Q: What does r2SCAN+rVV10 give for CsSO3F (P21/c)?
A: The formation energy is -2.04 eV/atom.

Task: estimate the r2SCAN+rVV10 with HSE06 band edges result for DyNiSb(110) with an In(001) overlayer (remark: this method failed a lab check: a barrier's change between two metals on one substrate; 4f levels left out).
Answer: electron barrier 0.153 eV and hole barrier 0.278 eV

Q: What does r²SCAN give for Ir solute in Cu at 850 K?
A: The free energy of segregation to grain boundaries is -0.123 eV, the segregation energy at the deepest site is -0.261 eV and the volume added per dissolved atom is 3.79 Å³.

Task: estimate the a fit to the RPA's screening (on r2SCAN's bands) result for monoclinic Sc2O3.
Answer: inverse range of the screening 1.47 Å⁻¹

Q: What does r2SCAN+rVV10 with HSE06 band edges give for P63mc BeO(11-20) on F-43m InSb(110)?
A: The valence offset (film less substrate) is -4.01 eV and the conduction offset (film less substrate) is 5.49 eV.

Task: estimate the r2SCAN+rVV10 result for CuBr(110)/Sr3Sn2O7(100), fit 2.
Answer: work of separation 0.505 J/m², shortest distance across 1.87 Å and interface dipole 2.18 eV

Task: estimate the r2SCAN+rVV10 result for P21/c La2Si2O7(011) on I4mm BaSrTi2O6(100) [perovskite (110)].
Answer: work of separation 0.950 J/m², shortest distance across 2.29 Å and interface dipole -1.45 eV

Task: estimate the r2SCAN+rVV10 with HSE06 band edges result for P4/nmm LaCuOSe(101) on Pna21 CdP2(100).
Answer: valence offset (film less substrate) 0.503 eV and conduction offset (film less substrate) 1.01 eV